Calculated properties

| compound | symmetry | method | shear modulus of elasticity [GPa] | Young's modulus (Y) [GPa] |
|---|---|---|---|---|
| CsCo2As2 | I4/mmm | r²SCAN | 37 | 91 |
| BaGa2Te4 | No. 125 | r2SCAN+rVV10 | 15 | 38 |
| PtSi2P2 | No. 15 | r²SCAN | 84 | 209 |
| HfTe | P4/nmm | r2SCAN+D4 | 33 | 81 |